Simulation summary

In-Ga-Zn oxide (amorphous, 2:3:1 metal atomic ratio), In atom (neighbours O at 2.07, 2.10, 2.17, 2.19 and 2.44 Å; nearest metal Ga at 3.13 Å; 2.13 Å from the defect) at an O vacancy (charge +1; the missing O was bonded to 1 In and 2 Ga; nearest metals Ga at 1.8 Å, In at 2.1 Å, Ga at 2.6 Å, Ga at 3.4 Å and Ga at 3.7 Å); HSE06 on r2SCAN geometries (remark: not checked against measurements; a learned potential made the glass; this method's Ga and In couplings were 30 to 70% too small in two measured radicals; the isotropic part lacks core polarization; this form is never the stable one in HSE06); ¹¹⁵In isotropic hyperfine coupling constant: 1681 MHz; ¹¹⁵In HFCC (smallest-magnitude principal component): 1632 MHz; ¹¹⁵In hyperfine interaction along the principal axis of second-strongest coupling: 1639 MHz; A_max(¹¹⁵In) (hyperfine principal value of largest magnitude): 1773 MHz
underdense amorphous InGaZnO4 of density 4.75 g/cm³, Ga atom (bonded to 4 O at 1.81 to 1.88 Å) (the lower in coupling of 2 such), no defects, quench #1; LAK on r2SCAN geometries (remark: such values missed their lab check; a learned potential made the glass); ⁷¹Ga quadrupolar coupling constant C_Q: -17.6 MHz